DFT results

DFT-HSE06 gives a lattice vacancy adjacent to a lattice vacancy in Ge a pair binding energy (positive means attraction) for EF at midgap of 1.36 eV and a pair binding energy (positive means attraction) for EF at the CBM of 0.60 eV. DFT-HSE06 predicts that Ba replacing Hf adjacent to C replacing O in m-HfO2 has a pair binding energy (positive means attraction) for (Ba(Hf)–C(O))• formed from Ba(Hf)′′ + C(O)••• of 2.98 eV. DFT-r2SCAN gives Si replacing As adjacent to Zn replacing Ga in GaAs a pair binding energy (positive means attraction) for (Si(As)–Zn(Ga))′′ formed from Si(As)′ + Zn(Ga)′ of -0.56 eV. DFT-r2SCAN predicts that C replacing N adjacent to an O-on-N antisite defect in sinoite (Si2N2O) has a pair binding energy (positive means attraction) for (C(N)–O(N))• formed from C(N)× + O(N)• of 0.12 eV and a pair binding energy (positive means attraction) for (C(N)–O(N))′′ formed from C(N)′ + O(N)′ of -0.34 eV.